r2SCAN meta-GGA gives an O atom (bonded to 2 In, 1 Ga and 1 Zn; to 2 In and 1 Ga without the defect; 2.85 Å from the defect) at an O vacancy holding one H (charge +1; as H on metal; the missing O was bonded to 2 Ga and 1 Zn; nearest metals Ga at 1.7 Å, Zn at 1.8 Å, Ga at 2.8 Å, Zn at 3.4 Å and Ga at 3.7 Å) in low-density amorphous structure of InGaZnO4 at 5.24 grams per cubic centimetre (remark: not checked against measurements; a learned potential made the glass; the structure isn't a minimum in HSE06; includes a lasting rearrangement of the glass; without the cell's charged background, about 0.2 eV higher per unit of positive charge; with the core hole its sign may differ) an initial-state O 1s binding-energy shift (relative to its element's mean in the defect-free film) of 0.31 eV and an initial-state O 1s binding-energy shift (relative to the same atom without the defect) of 0.48 eV.